Ni diffusion in fcc Al (bulk); DFT-r2SCAN (remark: this method missed its lab check); E_m of the Ni–vacancy complex on Al sites: 1.01 eV; migration barrier of the Ni interstitial or interstitialcy: 1.09 eV